Simulation summary

When HgF<sub>2</sub> (space group Pnma) is calculated with r²SCAN, the lowest optical vibration is 39 cm⁻¹ and the width of negative permittivity between 30 and 330 cm⁻¹ is 87 cm⁻¹.

When Ge<sub>6</sub>Si (space group R-3) is calculated with r²SCAN+rVV10, the formation energy is 0.0 eV/atom.